- PtSnS2Se2 in C2/m, +0.8% [001] uniaxial strain: rVV10 atomic volume 23.8 Å³/atom
- ZnSb2Te in R3m: PBEsol+D3 C44 17.80 GPa, isotropic Poisson ratio (VRH) 0.327
- Nb2TaZr in Fm-3m: r²SCAN atomic volume 19.0 Å³/atom
- Zn2Cu2CdSe5 in R3m: r²SCAN lowest zone-centre optic mode frequency (negative when imaginary) 27.52 cm-1
- cubic AlN in F-43m, ε_biax = +2% in the (001) plane: HSE theoretical Eg 4.38 eV; vs measured: unstrained AlN (zincblende, F-43m): band gap 5.34 eV
- HfFe4Si3 in P4/mmm: r²SCAN (remark: without LO-TO splitting) ω_max(Γ) 453 cm-1
- ZrWNb2N4 in P3m1: HSE atomic volume 10.6 Å³/atom
- HgCd3Te4 in P-4m2: GGA-PBEsol atomic volume 34.3 Å³/atom
- SiGeCl4 in Pmn21, ε_biax = +1% in the (100) plane: DFT-LDA E(ε) − E(0) 0.385 meV per atom, mean biaxial stress (tension positive) 0.251 GPa
- Ta3Ru in Fm-3m: r²SCAN atomic volume 16.6 Å³/atom
- SnC6Si in P3m1: PET-OMat-S (machine-learned potential) G_VRH 94.36 GPa, Young's modulus (Voigt–Reuss–Hill average) 245.0 GPa, C11 312.1 GPa, C12 117.7 GPa, C13 129.8 GPa, C33 478.6 GPa
- Al2InSc4N7 in R3m: GGA-PBEsol orientationally averaged effective hole mass (harmonic average) 0.622 m_0, G_VRH 136.7 GPa, Young's modulus (Voigt–Reuss–Hill average) 339.2 GPa, C11 425.5 GPa, C12 130.9 GPa